tolbachite (cupric chloride), sheet, 3L by PBE+D3(BJ) => largest atomic spin magnetic moment 0.517 Bohr magnetons
Ba1 La1 O6 Ru1 Sr1 (R3) by optB88-vdW => largest atomic spin magnetic moment 1.885 Bohr magnetons, alloy formation enthalpy from the R$\bar{3}$ parent compounds Ba$_{2}$LaRuO$_{6}$ and Sr$_{2}$LaRuO$_{6}$ 8.396 meV atom⁻¹
Hf1 S3 Se1 Zr1 (P3m1), neutral vacant sulfur site (site 1 of 3), 24 atoms per supercell by DFT (PBE) => largest atomic spin magnetic moment 0.000 Bohr magnetons
O4 Si1 Sn1 (P2$_{1}$), nitrogen at the oxygen position (site 3 of 8), substituted fraction x = 1/16 by DFT (PBEsol) => largest atomic spin magnetic moment 0.525 Bohr magnetons